Computed values

freestanding rutile-type GeO2 (P42/mnm) nanosheet with (100) faces and a thickness of 6 cation layers, 2×2 slab model with a 51 Å² cross section, 3 H2O added to each of its two faces by LDA on r2SCAN+rVV10 geometries (remark: not checked against measurements) => total energy referenced to the bulk P42/mnm rutile phase and isolated H2O molecules (T = 0 K) -48.2 meV per cation